DFT results

| crystal | symmetry | case | functional | result |
|---|---|---|---|---|
| triclinic Sc3In3Sn2GeAl3 | P-1 | - | PET-OMat-S (machine-learned potential) | E_f -0.32 eV/atom |
| ZnTiO3 | Cmc21 | +3% uniaxial strain along [010] | optB86b-vdW | elastic strain energy 4.268 meV per atom; uniaxial stress σ (positive in tension) 4.452 GPa |
| cubic TaAlCo4 | F-43m | lattice fixed to that of TaNiCo4 | r2SCAN | average nearest-neighbour interatomic distance 2.447 Å; avg. NN distance at the Al site (16 neighbors) 2.759 Å |
| BaPbI | R-3m | +3% uniaxial strain along [11-20] | r2SCAN+rVV10 | theoretical band gap 0.00 eV |
| rhombohedral ordered Sc0.25In0.25Al0.5N | R3m | ε_biax = +1% in the (0001) plane | r2SCAN | strain perpendicular to the (0001) plane -0.354 % |
| monoclinic LaHSe2 | P21/m | - | SevenNet-0 (machine-learned potential) | volume 25.0 Å³/atom |
| NbPtCu4 | F-43m | +1.6% biaxial strain in the (110) plane | MS-PBEl | mean density of states in a window of roughly ±0.2 eV centred on EF 0.582 states/eV per atom; elastic strain energy 5.315 meV per atom; avg. in-plane stress (+ = tension) 5.096 GPa |
| 3R-molybdenum(IV) telluride | - | ε_biax = +1.5% in the (0001) plane | r2SCAN+rVV10 | elastic strain energy 5.074 meV per atom; avg. in-plane stress (+ = tension) 2.152 GPa |